First-principles data

Formula; Space group; Method; Result
Zr4Rh2N; #227; r²SCAN; "bare plasma frequency ωpl 1.95 eV; rms band velocity at the Fermi level 1.55 ×10⁵ m/s; λ × ρ0 22.4 ×10⁻¹⁶ Ω m²"
Na4IrO5; #79; r²SCAN; theoretical VBM–CBM gap 0.83 eV
TaFe4In; F-43m; HSE; theoretical VBM–CBM gap 0.00 eV
KBrO3; #160; r²SCAN shifted to the HSE06 gap; "optical absorption edge at 1 μm⁻¹ (direct transitions only) 5.20 eV; theoretical E_onset − Eg 0.00 eV; optical absorption edge at 10 μm⁻¹ (direct transitions only) 5.58 eV; α_direct at λ = 589 nm 0.00 per μm; ideal PCE at 0.5 μm absorber thickness (direct transitions only) 0.0 %"